Task: estimate the r²SCAN+SOC result for conduction electrons in ZnTe in P6_3mc, hexagonal.
Answer: (S²σ/τ)_max at T = 600 K 41 ×10¹⁰ W/(m K² s) and (S²σ/τ)_max at T = 900 K 74 ×10¹⁰ W/(m K² s)

Q: What does HSE06+SOC give for conduction electrons in ordered MgTe0.75S0.25 in Pmn2_1, orthorhombic?
A: The (S²σ/τ)_max at room temperature is 2.3 ×10¹⁰ W/(m K² s), the (S²σ/τ)_max at T = 600 K is 12 ×10¹⁰ W/(m K² s) and the (S²σ/τ)_max at T = 900 K is 26 ×10¹⁰ W/(m K² s).

Task: estimate the HSE06+SOC result for conduction electrons in margarite (CaAl4Si2O12H2).
Answer: (S²σ/τ)_max at room temperature 2.8 ×10¹⁰ W/(m K² s), (S²σ/τ)_max at T = 600 K 7.4 ×10¹⁰ W/(m K² s) and (S²σ/τ)_max at T = 900 K 13 ×10¹⁰ W/(m K² s)

Q: What does r²SCAN+SOC give for conduction electrons in MgS in P6_3mc, hexagonal?
A: The peak τ-scaled power factor σS²/τ at room temperature under the constraint abs(S) ≥ 100 μV K⁻¹ is 2.2 ×10¹⁰ W/(m K² s).

Q: What does HSE06+SOC give for hole-type charge carriers in In2CuAgSe4 in I-4, tetragonal?
A: The peak τ-scaled power factor σS²/τ at room temperature under the constraint abs(S) ≥ 100 μV K⁻¹ is 7.1 ×10¹⁰ W/(m K² s).

Task: estimate the HSE06+SOC result for hole-type charge carriers in La4Sr3O9 in Cc, monoclinic.
Answer: (S²σ/τ)_max at T = 600 K 12 ×10¹⁰ W/(m K² s) and (S²σ/τ)_max at T = 900 K 14 ×10¹⁰ W/(m K² s)

Task: estimate the HSE06+SOC result for hole-type charge carriers in ReBaH9 in P6_3/mmc, hexagonal.
Answer: (S²σ/τ)_max at T = 600 K 13 ×10¹⁰ W/(m K² s)

Task: estimate the r²SCAN+SOC result for hole-type charge carriers in β-InSe (remark: The undoped crystal's own electrons and holes change the coefficient by 10 μV/K or more up to 10¹⁸ per cm³ at 900 K, and the second set's often at heavier doping and lower temperature too. Those values hang on the gap, and on giving electrons and holes the same relaxation time. r2SCAN usually makes a gap too narrow. HSE06 gives these bands a gap of 1.18 eV).
Answer: (S²σ/τ)_max at T = 900 K 23 ×10¹⁰ W/(m K² s)

Task: estimate the r²SCAN+SOC result for hole-type charge carriers in ordered Mg0.2Zn0.8Se in P3m1, trigonal.
Answer: peak τ-scaled power factor σS²/τ at 600 K under the constraint abs(S) ≥ 100 μV K⁻¹ 9.8 ×10¹⁰ W/(m K² s)

Task: estimate the HSE06+SOC result for hole-type charge carriers in Ge3As2Te6 in R3m, rhombohedral.
Answer: (S²σ/τ)_max at room temperature 5.6 ×10¹⁰ W/(m K² s), (S²σ/τ)_max at T = 600 K 7.4 ×10¹⁰ W/(m K² s) and (S²σ/τ)_max at T = 900 K 9.8 ×10¹⁰ W/(m K² s)

Task: estimate the r²SCAN+SOC result for conduction electrons in ordered HgTe0.8S0.2 in R3m, rhombohedral (remark: The undoped crystal's own electrons and holes change the coefficient by 10 μV/K or more up to 10¹⁹ per cm³ at 300 K, up to 10²⁰ at 600 K and up to 10²⁰ at 900 K, and the second set's often at heavier doping and lower temperature too. Those values hang on the gap, and on giving electrons and holes the same relaxation time. r2SCAN usually makes a gap too narrow).
Answer: (S²σ/τ)_max at room temperature 4.3 ×10¹⁰ W/(m K² s) and (S²σ/τ)_max at T = 600 K 6.0 ×10¹⁰ W/(m K² s)

Task: estimate the HSE06+SOC result for conduction electrons in ReO2F3 in P2_1/c, monoclinic (remark: The electrons are so heavy that they may hop rather than move in bands, which the calculation assumes).
Answer: (S²σ/τ)_max at room temperature 4.4 ×10¹⁰ W/(m K² s), (S²σ/τ)_max at T = 600 K 3.9 ×10¹⁰ W/(m K² s) and (S²σ/τ)_max at T = 900 K 3.6 ×10¹⁰ W/(m K² s)

Task: estimate the HSE06+SOC result for conduction electrons in ordered W0.75Mo0.25Se2 in P-6m2, hexagonal.
Answer: (S²σ/τ)_max at room temperature 14 ×10¹⁰ W/(m K² s), (S²σ/τ)_max at T = 600 K 31 ×10¹⁰ W/(m K² s) and (S²σ/τ)_max at T = 900 K 50 ×10¹⁰ W/(m K² s)

Task: estimate the r²SCAN+SOC result for holes in γ-In2Se3 in P61.
Answer: peak τ-scaled power factor σS²/τ at room temperature under the constraint abs(S) ≥ 100 μV K⁻¹ 5.0 ×10¹⁰ W/(m K² s)

Q: What does HSE06+SOC give for hole-type charge carriers in Sr5Ge2N6 in C2/c, monoclinic?
A: The (S²σ/τ)_max at room temperature is 7.6 ×10¹⁰ W/(m K² s), the (S²σ/τ)_max at T = 600 K is 14 ×10¹⁰ W/(m K² s) and the (S²σ/τ)_max at T = 900 K is 16 ×10¹⁰ W/(m K² s).

Q: What does r²SCAN+SOC give for hole-type charge carriers in Sn2K2S5 in C2/c, monoclinic?
A: The (S²σ/τ)_max at T = 600 K is 19 ×10¹⁰ W/(m K² s).

Q: What does HSE06+SOC give for hole-type charge carriers in In4CdP4Se in R3m, rhombohedral?
A: The peak τ-scaled power factor σS²/τ at 600 K under the constraint abs(S) ≥ 100 μV K⁻¹ is 18 ×10¹⁰ W/(m K² s).

Q: What does HSE06+SOC give for conduction electrons in Bi2Ba5OTe in P4/mmm, tetragonal?
A: The (S²σ/τ)_max at room temperature is 6.6 ×10¹⁰ W/(m K² s), the (S²σ/τ)_max at T = 600 K is 20 ×10¹⁰ W/(m K² s) and the (S²σ/τ)_max at T = 900 K is 36 ×10¹⁰ W/(m K² s).

Q: What does HSE06+SOC give for conduction electrons in ZnAgPS4 in Pna2_1, orthorhombic?
A: The peak τ-scaled power factor σS²/τ at room temperature under the constraint abs(S) ≥ 100 μV K⁻¹ is 11 ×10¹⁰ W/(m K² s).

Task: estimate the HSE06+SOC result for hole-type charge carriers in InZn2CuSe4 in I-42m, tetragonal.
Answer: (S²σ/τ)_max at room temperature 9.2 ×10¹⁰ W/(m K² s), (S²σ/τ)_max at T = 600 K 33 ×10¹⁰ W/(m K² s) and (S²σ/τ)_max at T = 900 K 59 ×10¹⁰ W/(m K² s)

Q: What does HSE06+SOC give for electrons in Pb4Zr3TiO12 in Cm?
A: The peak τ-scaled power factor σS²/τ at 600 K under the constraint abs(S) ≥ 100 μV K⁻¹ is 19 ×10¹⁰ W/(m K² s).

Task: estimate the r²SCAN+SOC result for holes in HfAl4C4 in P-3m1 (remark: The undoped crystal's own electrons and holes change the coefficient by 10 μV/K or more up to 10²¹ per cm³ at 300 K, up to 10²¹ at 600 K and up to 10²¹ at 900 K, and the second set's often at heavier doping and lower temperature too. Those values, of which some even have their sign reversed, hang on the overlap, and on giving electrons and holes the same relaxation time. r2SCAN can close a real gap).
Answer: (S²σ/τ)_max at room temperature 0.20 ×10¹⁰ W/(m K² s), (S²σ/τ)_max at T = 600 K 0.57 ×10¹⁰ W/(m K² s) and (S²σ/τ)_max at T = 900 K 0.91 ×10¹⁰ W/(m K² s)

Q: What does HSE06+SOC give for conduction electrons in Mo3WSe4S4 in P3m1, trigonal?
A: The peak τ-scaled power factor σS²/τ at 600 K under the constraint abs(S) ≥ 100 μV K⁻¹ is 8.1 ×10¹⁰ W/(m K² s) and the peak τ-scaled power factor σS²/τ at 900 K under the constraint abs(S) ≥ 100 μV K⁻¹ is 13 ×10¹⁰ W/(m K² s).

Q: What does r²SCAN+SOC give for hole-type charge carriers in CdO in P3m1, trigonal (remark: The undoped crystal's own electrons and holes change the coefficient by 10 μV/K or more up to 10¹⁹ per cm³ at 300 K, up to 10²⁰ at 600 K and up to 10²⁰ at 900 K, and the second set's often at heavier doping and lower temperature too. Those values, of which some even have their sign reversed, hang on the gap, and on giving electrons and holes the same relaxation time. r2SCAN usually makes a gap too narrow. HSE06 gives these bands a gap of 1.04 eV)?
A: The peak τ-scaled power factor σS²/τ at room temperature under the constraint abs(S) ≥ 100 μV K⁻¹ is 9.1 ×10¹⁰ W/(m K² s).